Calculated properties

Crystal  Case  Method  Minimum Ti–N bond length [Å]  max. Ti-N bond distance [Å]  Ti(surface)-N(adsorbate) bond distance [Å]
clean TiN(100) surface  surface Ti atom (bonded to 5 N, and to N of the adsorbate; level with the adsorbate-free surface's top heavy atom; one of 2 alike) beside intact adsorbed benzotriazole, coverage = 0.86/nm2  r2SCAN+rVV10  2.12  2.14  2.18